According to r2SCAN, CrNiO4 in Cmcm has a magnetization M of 0.00 μB per atom.

At the r2SCAN level, PbSiO4 in I41/amd shows a ρ of 7.13 g/cm3, an energy above the convex hull of competing phases of 131 meV/atom and a crystal binding energy relative to isolated atoms of 5.00 eV/atom.